Computed values

- Ir2NiCuAl2 (P4mm): HSE06 hybrid DFT theoretical band gap 0.00 eV
- Co4AsP3Te4 (Cm): HSE06 hybrid DFT theoretical band gap 0.00 eV